Computed values

Formula; Case; Method; Remark; Result
β-Si3N4(0001) with 6.0 NH2 and 6.0 NH per nm², following addition of 5.3 HCl per nm²; one impact of a neutral 25 eV Ar atom, incident along the normal, on a line that passes 1.56 Å from Cl 2.5 Å above the top and 0.60 Å from H 0.7 Å above the top, slab at 0 K, depths below the host's highest atom, negative above it; r2SCAN molecular dynamics; one trajectory, not a mean; "distance from the projectile to its nearest atom (at 39 fs) 2.03 Å; distance from the projectile to its nearest atom (at 46 fs) 1.84 Å; distance from the projectile to its nearest atom (at 71 fs) 1.97 Å; distance from the projectile to its nearest atom (at 72.4 fs) 2.01 Å; distance from the projectile to its nearest atom (at 206.8 fs) 2.46 Å; distance from the projectile to its nearest atom (at 329 fs) 3.72 Å"
bare W(110) slab; one impact of a neutral 50 eV Ar atom, polar angle of incidence 55°, impact parameters of 1.26 Å and 1.01 Å with respect to two first-layer W atoms, surface temperature 0 K, depth counted downward from the top host atom; r2SCAN molecular dynamics; one trajectory, not a mean; "distance from the projectile to its nearest atom (at 26.1 fs) 2.41 Å; distance from the projectile to its nearest atom (at 30.4 fs) 1.91 Å; distance from the projectile to its nearest atom (at 40.1 fs) 1.85 Å; distance from the projectile to its nearest atom (at 46.3 fs) 1.58 Å; distance from the projectile to its nearest atom (at 50.8 fs) 1.80 Å; distance from the projectile to its nearest atom (at 65.3 fs) 3.62 Å"